First-principles data

CaSO4·2H2O gypsum by evGW0 from r2SCAN → evGW0 direct band gap 10.07 eV
LiZnP (F-43m) by evGW0 from PBE → evGW0 direct band gap 2.61 eV
ZnTe (zinc telluride) (#216) by evGW0 from PBE → evGW0 direct band gap 2.52 eV [experiment: band gap 2.25 eV (cubic, 300 K)]
BaAu2O4 (#88) by evGW0 from PBE → evGW0 direct band gap 3.21 eV
Cs2PdH2 (#139) by evGW0 from PBE → evGW0 direct band gap 2.70 eV
Rb2AgAs (#63) by evGW0 from r2SCAN → evGW0 direct band gap 2.29 eV
tetragonal zirconium oxide by evGW0 from r2SCAN → evGW0 direct band gap 6.39 eV [experiment: ZrO2 (tetragonal, P42/nmc): smallest direct gap 5.87 eV (film, nanostructure, 5 nm layers in Al2O3 nanolaminate, Al2O3 absorption subtracted, optical transmission and reflection)]
NaZnP (#62) by evGW0 from PBE → evGW0 direct band gap 1.88 eV